Computed values

| formula | symmetry | theory | E<sub>vac</sub> − E<sub>VBM</sub> [eV] |
|---|---|---|---|
| InSnTe(0001) | R-3m, rhombohedral | r²SCAN+rVV10 | 4.91 |